Simulation summary

Al15VTe8S16 [Pc] by r²SCAN+rVV10 (remark: the magnetic order is undecided) → net spin moment 0.1 Bohr magnetons per atom
CoPt5P [P4/mmm] by DFT (r2SCAN) → net spin moment 0.0 Bohr magnetons per atom
CsGaAlAsTe2 [P2221] by HSE06+D3 → net spin moment 0.0 Bohr magnetons per atom
CaAlC [R-3m] by r²SCAN+rVV10 → net spin moment 0.0 Bohr magnetons per atom